Compound, Symmetry, Method, avg. NN distance at the Zr site (14 neighbors) [Å]
Zr₄Mo₃, C2/m, r²SCAN, 3.131